Calculated properties

Crystal & Symmetry & Method & SrO–CaO mixing energy (Fm$\bar{3}$m endmembers as reference) [meV atom⁻¹] \\
\hline
SrCaO2 & P4/mmm & PET-OMat-S (machine-learned potential) & 48.31 \\